Calculated properties

With a collision-limit estimate on CCSD(T)//PBE0-D3(BJ), we obtain for the gas-phase reaction V(O)H3 → V(O)H2 + H (remark: not checked against measurements; a large T1 diagnostic) an upper-bound log10 k(p→∞) at 200 °C, with k in s⁻¹ of -7.1, an upper-bound log10 k(p→∞) at 300 °C, with k in s⁻¹ of -2.8 and an upper-bound log10 k(p→∞) at 400 °C, with k in s⁻¹ of 0.1.